Formula & Space group & System & Method & Remark & Result \\
\hline
gaseous WOF2 & - & name: difluorooxotungsten & ωB97M-V without VV10//ωB97X-D3(BJ) & not checked against measurements & static isotropic electronic polarizability α_iso 6.58 Å^3 \\
amorphous InGaZnO_x (In/Ga/Zn molar ratio 4/2/3) & - & O atom (bonded to 1 In, 1 Ga and 1 Zn; to 1 In, 2 Ga and 1 Zn without the defect; 2.45 Å from the defect) at an O vacancy holding one H (charge +1; as H on metal; the missing O was bonded to 1 In, 1 Ga and 1 Zn; nearest metals Ga at 2.0 Å, Zn at 2.0 Å, In at 2.2 Å, In at 3.2 Å and In at 3.3 Å) & HSE06 on r²SCAN geometries & such values missed their lab check; a learned potential made the glass; includes a lasting rearrangement of the glass & ¹⁷O C_Q 4.97 MHz \\
amorphous Si4O5N2 & - & reaction Si-O + H2O → Si-OH + H-O of one molecule with one Si-O bond, at one 1.61 Å bond picked as typical, with the attacked Si bonded to 3 O and 1 N, and the leaving O to 2 Si at an angle of 149° to the bond, at the transition state & r²SCAN+rVV10 & a learned potential made the glass & imaginary frequency ν‡ with the rest of the glass network frozen 131 cm-1; distance between the attacked Si and the leaving O 1.91 angstrom; Si(attacked)–O(molecule) distance 1.81 angstrom; distance between the attacking molecule's oxygen and the transferring hydrogen 1.63 angstrom; O···H distance (leaving atom to transferred atom) 1.01 angstrom \\
GaN & - & F_{N}-Va_{Ga} associate, charge 0, spin 1/2, about C1 symmetry, nucleus: Ga with 4 N at 1.92 to 1.95 Å, 1.92 Å from the atom with the most spin & DD-PBE0 on HSE06 geometries & - & ⁶⁹Ga quadrupole coupling constant -10.5 MHz; integrated spin magnetization in the atom's Voronoi volume -0.003 electrons \\
the gas-phase dissociation YCl3(AsH3) → YCl2(AsH3) + Cl & - & - & PBE0-D3(BJ)//ωB97X-D3(BJ) & not checked against measurements & bond dissociation energy D_0 5.63 eV \\
uncovered (111) face of copper & - & band of the C-H stretch of CH bonded to two C and Cu (one mode per cell) at the reacting site after the step aniline → NHPh* + H* (aniline dissociates at a bond to H), 0.9 nm² cell & rev-vdW-DF2 & the product may have lower forms & bond length averaged over the stretching bonds 1.097 angstrom \\
second intermediate in the aqueous cleavage of the Si-Si bond of SiH(OH)-SiH2 in the ring SiH(OH)(SiH2)3 (a cluster model of amorphous silicon) by HF2⁻ & - & 3 further explicit waters, etchant at 1 mol/L, associative path; at this point: with the bond broken and a new group on the center & ωB97M-V/SMD//B3LYP-D4 & - & net atomic charge of the silicon centre from intrinsic atomic orbitals 1.26 e; partial charge on the leaving silicon from intrinsic atomic orbital analysis -0.34 e; WBI(Si–F, new bond) 0.59 \\
a single Ru adatom on Ru(0001) with Ga in a quarter of its top layer & - & - & transition-state theory on r²SCAN+rVV10 with PBEsol's prefactor & not checked against measurements; functionals disagree on its spin; the slab's magnetism may be an artefact; the added element's arrangement is assumed & hop frequency per pathway in the easiest direction at 25 °C 2700 s⁻¹; hop frequency per pathway in the easiest direction at 100 °C 180000 s⁻¹; hop frequency per pathway in the easiest direction at 250 °C 2.2e+07 s⁻¹; hop frequency per pathway in the easiest direction at 400 °C 3.1e+08 s⁻¹ \\
amorphous InGaZnO_x (In/Ga/Zn molar ratio 1/2/1) & - & In atom (with a share of the trapped electrons; neighbours O at 2.14, 2.17, 2.28, 2.37 and 2.40 Å; nearest metal In at 2.81 Å; 2.97 Å from the defect) at interstitial H (charge -1; as a hydroxyl; nearest metals Zn at 2.3 Å, Zn at 2.4 Å, Ga at 2.5 Å, In at 2.7 Å and In at 3.0 Å) & r2SCAN & such values missed their lab check, which had only other elements; a learned potential made the glass; metals trap two of the electrons, and in HSE06 such forms are almost never as stable as charge +1 & quadrupole coupling constant C_Q of ¹¹⁵In -259 MHz; electric-field-gradient (EFG) asymmetry η 0.72 \\
uncovered (110) face of tungsten & - & O atom (in C6H15O3Si; bonded to C and Si, and to W of the surface; one of 2 alike) of reacted Si(OEt)4 (split into C6H15O3Si (on W) and C2H5O (on W)), coverage 0.88 per nm² & RPBE ΔSCF on r²SCAN+rVV10 geometries & not checked against measurements; other products may be lower & core-level O 1s binding-energy shift (relative to O bonded to C and Si in gaseous Si(OEt)4, after adding the adsorbate-free surface's work function) -0.55 eV \\
NH3 adsorbate on Ni(111) & - & - & detailed balance with unit sticking on rev-vdW-DF2 & this method missed its lab check on binding energies & log₁₀ of the desorption rate coefficient in s⁻¹ at 200 °C 5.8; log₁₀ of the desorption rate coefficient in s⁻¹ at 300 °C 7.3; log₁₀ of the desorption rate coefficient in s⁻¹ at 400 °C 8.4 \\
tetragonal HfO2:Sn (P42/nmc, Sn at 6.25% of cations) & - & clamped to the polar phase's (111) plane at -2% biaxial strain, in its own lowest orientation, one quasi-random Hf30Sn2O64 cell & r²SCAN+rVV10 & the tetragonal cell is distorted, and is tetragonal only on average & average Born effective charge of Sn 4.45 e; average Born effective charge of Hf 5.08 e; average Born effective charge of O -2.52 e \\
gas-phase reaction WCl5 + Si(OH)(CH3)(OSiH3)2 → W(OSi(CH3)(OSiH3)2)Cl4 + HCl & - & second reactant: a molecular model of a silanol beside a methyl; surface modeled: a low-k organosilicate & transition-state theory with Eckart tunneling on ωB97M-V//ωB97X-D3(BJ) & not checked against measurements; overstated, as the saddle lies below the reactants; strong spin-orbit coupling is left out & log10(k_∞/k_coll) at 100 °C -4.4; log10(k_∞/k_coll) at 200 °C -5.0; log10(k_∞/k_coll) at 300 °C -5.3; log10(k_∞/k_coll) at 400 °C -5.6 \\
the reaction AlH(CH3)2Cl* + Ir(CO)3* → Al(CH3)2Cl* + IrH(CO)3* on Al/Ir-terminated IrAl(110) & - & - & harmonic transition-state theory on r²SCAN+rVV10//rev-vdW-DF2 & the same calculation in rev-vdW-DF2 missed its lab check on barriers & log10 of the backward rate constant in site⁻¹ s⁻¹ at 300 °C and unit coverages 7.7 \\
isolated neutral O–I atom pair & - & lowest electronic state found, relative to the separate atoms & scalar-relativistic MP2 & not checked against measurements & potential energy of interaction with the atoms 0.2 Å apart 7808.9 eV; potential energy of interaction with the atoms 0.25 Å apart 4813.6 eV; potential energy of interaction with the atoms 0.3 Å apart 3172.3 eV; potential energy of interaction with the atoms 0.35 Å apart 2211.7 eV; potential energy of interaction with the atoms 0.4 Å apart 1594.7 eV; potential energy of interaction with the atoms 0.45 Å apart 1163.8 eV \\
gaseous HfF(OH)3⁺ & - & doublet, cation of: fluorotrihydroxohafnium & ωB97X-D3(BJ) & - & lowest Hirshfeld fragment spin population of a hydroxo (OH) ligand 0.00; highest sum of Hirshfeld atomic spin populations over one hydroxo ligand 0.50 \\
amorphous InGaZnO_x (In/Ga/Zn molar ratio 3/1/2) & - & O atom (bonded to 4 In and 1 Zn at 2.11 to 2.49 Å), defect-free, quenched sample 6 & r²SCAN with semicore states & such values missed their lab check; a learned potential made the glass; the sign means little, as η is near 1 & ¹⁷O C_Q -2.09 MHz \\
product complex of the gas-phase protolysis Ru(EtCp)2 + HI → Ru(EtCp)I + EtCpH & - & singlet; EtCpH: 1-ethylcyclopentadiene & r²SCAN-D4//ωB97X-D3(BJ) & not checked against measurements & ΔH(298 K) relative to separated reactants -6.4 kJ/mol \\
Nb2N & P-31m & vacancy-mediated migration of W, on Nb's site, paired with a vacancy of Nb & r2SCAN & not checked against measurements; activation energies built on it missed their lab check & migration barrier within the (001) plane 3.62 eV; upper limit on the migration energy for diffusion in all three dimensions 3.74 eV; peak energy of the highest impurity–vacancy exchange step, measured from the most strongly bound impurity–vacancy pair 3.62 eV \\
aqueous conversion of C7H5NO4 (singlet, protonated at carboxyl O ×2) to C7H5NO4 (singlet, protonated at carboxyl O and ring N) & - & ligand, in any protonation state: dipicolinate & PBE0-D3(BJ)/SMD//B3LYP-D4 with no outer waters & not checked against measurements & Gibbs energy change under standard-state conditions at 25 °C 11.4 kJ/mol \\
monoclinic HfO2 & - & point defect Ag_{i}, in the lowest form on its migration path & r2SCAN & a rival form or path lies close; not checked against measurements & Ω_rel for q = +2 with E_F at the valence-band maximum 11.7 Å^3; relaxation volume for q = +2, E_F at the CBM 13.5 Å^3 \\
amorphous InGaZnO4 with an areal OH density of 6.9 groups/nm² & - & reaction O-H* + O-SiH2(NHtBu)* → (O)2SiH2* + tBuNH2 (later ligand exchange; following O-H* + SiH2(NHtBu)2 → O-SiH2(NHtBu)* + tBuNH2; the grafted Si is bonded to one O of the surface), 1.16 nm² cell & r²SCAN+rVV10 & not checked against measurements; may be largely strain; one patch of a glass that a learned potential made & surface reaction energy excluding product desorption 0.58 eV \\
gas-phase dissociation AlMe → Al + CH3 & - & - & PBE0-D3(BJ)//ωB97X-D3(BJ) & not checked against measurements & bond dissociation energy D_0 2.94 eV \\
gas-phase reaction TaEt5 + NH3 → TaEt4(NH2) + C2H6 & - & - & PBE0-D3(BJ) & not checked against measurements; the barrier from the reactants' complex may be much higher & ΔH‡ (298 K), one step, relative to separated reactants 30.6 kJ/mol; Eyring activation entropy of one step at 298 K and 1 bar, with separated reactants as reference -150 J/(mol K) \\
NH adlayer on the Si/Ti-terminated Ti5Si3(0001) surface & - & 1.44 nm² cell & RPBE//rev-vdW-DF2 & not checked against measurements; its magnetic state may differ from rev-vdW-DF2's; the program warned about an electronic state & mean energy of formation per adsorbate from NH3(g) and H2(g) at 0.7 per nm² -1.42 eV; mean energy of formation per adsorbate from NH3(g) and H2(g) at 2.8 per nm² -1.06 eV \\
gaseous InMe2(Me-amd) & - & name: (N,N'-dimethylacetamidinato)dimethylindium & ωB97M-V//ωB97X-D3(BJ) & - & N 2p character of the orbital vacated on vertical ionization 87 %; H 1s character of the orbital vacated on vertical ionization 10 %; RMS radius of the vertically ionized orbital 1.8 angstrom \\
B2H6 adsorbed on a bare MgO(100) slab & - & coverage 0.71 per nm², intact & r²SCAN+rVV10 & not checked against measurements; at best metastable, as a reacted form is lower in r2SCAN+rVV10 & adsorption energy, negative when adsorption is favourable -0.33 eV \\
gas-phase reaction P(OiPr)3 → P(OH)(OiPr)2 + propene & - & - & CCSD(T)//PBE0-D3(BJ) & not checked against measurements & reaction enthalpy change, ΔH_rxn (298 K) 66.3 kJ/mol \\
gas-phase dissociation SnMe(NMe2)2 → Sn(NMe2)2 + CH3 & - & - & PBE0-D3(BJ)//ωB97X-D3(BJ) & not checked against measurements & bond dissociation energy D_0 0.99 eV \\
interstitial H at the coincidence interface of tetragonal MoSi2(110) with TiN(001) & - & one solute atom per 1.06 nm², matched at 6:12 surface cells, rotated by 1.7°, TiN strained by 2.7% and -3.8% & PBEsol & the same calculation in r2SCAN missed its lab check; an idealized interface, with no sites tried inside the TiN & Rice-Wang strengthening energy per solute atom (positive = strengthening, negative = embrittling), solute remaining on the MoSi2 surface -0.41 eV \\
clean (110) facet of Mo & - & reaction Ru(tmm)(CO)3 → Ru(tmm)(CO)2* + CO* (Ru(tmm)(CO)3 = tricarbonyl(trimethylenemethane)ruthenium) at a full inhibitor layer of trimethoxy(propyl)silane (bound by Si(nPr)(OMe)3 → SiC5H13O2* + CH2O* + ½ H2; 2.0 per nm²), 1.54 nm² cell & rev-vdW-DF2//r²SCAN+rVV10 & not checked against measurements; the inhibitors move aside, over an unknown barrier & reaction energy before product desorption, relative to the separated reactants -0.53 eV \\
a-Ta2O5 slab with 4.7 surface OH per nm² & - & reaction O-H* + MoO2Br2 → O-MoO2Br* + HBr, 1.27 nm² cell & HSE06-D3(BJ)//r²SCAN+rVV10 & r2SCAN+rVV10 missed its lab check on barriers; a lower path may exist; one patch of a glass that a learned potential made; the slab has a lower form & transition-state energy relative to the separated reactants -1.15 eV \\